[HISS] manganese diantimonide (space group I4/mcm, no. 140) (remark: without LO-TO splitting): highest-frequency Γ mode without LO–TO splitting = 189 cm⁻¹
[EAM (force field)] L12 AuNi3 (remark: without LO-TO splitting): highest-frequency Γ mode without LO–TO splitting = 249 cm⁻¹
[HSE06+D3(BJ)] La2GaAl (space group R3m, no. 160) (remark: without LO-TO splitting): highest-frequency Γ mode without LO–TO splitting = 315 cm⁻¹
[PBEsol] In2Al4P5As (space group P3m1, no. 156) (remark: without LO-TO splitting): highest-frequency Γ mode without LO–TO splitting = 456 cm⁻¹
[r²SCAN] SrCaZn2Cl8 (space group I-4), +3.6% shear strain between [001] and [110] (remark: without LO-TO splitting): highest-frequency Γ mode without LO–TO splitting = 292 cm⁻¹
[PET-OMat-S (machine-learned potential)] Mo5Pt (space group Cmmm, no. 65), at the lattice parameters of V5Pt (remark: without LO-TO splitting): highest-frequency Γ mode without LO–TO splitting = 313 cm⁻¹
[r²SCAN] β-molybdenum monoboride (space group Cmcm, no. 63), under biaxial strain of +0.5% in the (010) plane (remark: without LO-TO splitting): highest-frequency Γ mode without LO–TO splitting = 680 cm⁻¹
[PET-OMAD-S (machine-learned potential)] cobalt carbodiimide (space group P63/mmc, no. 194), biaxially strained by -3% in the (0001) plane, cell otherwise fixed (remark: without LO-TO splitting): highest-frequency Γ mode without LO–TO splitting = 1941 cm⁻¹
[PBEsol] In2Ga5N7 (space group I-4m2, no. 119) (remark: without LO-TO splitting): highest-frequency Γ mode without LO–TO splitting = 667 cm⁻¹
[SevenNet-l3i5 (machine-learned potential)] Hf2Si (space group I4/mcm) (remark: without LO-TO splitting): highest-frequency Γ mode without LO–TO splitting = 334 cm⁻¹
[r²SCAN] Mn2FeAl (space group F-43m, no. 216) (remark: doubtful: the result may have an error that comes from the set-up or the analysis; without LO-TO splitting): highest-frequency Γ mode without LO–TO splitting = 290 cm⁻¹
[PBEsol] GaAl4N5 (space group I4/m), at 8 GPa (remark: without LO-TO splitting): highest-frequency Γ mode without LO–TO splitting = 715 cm⁻¹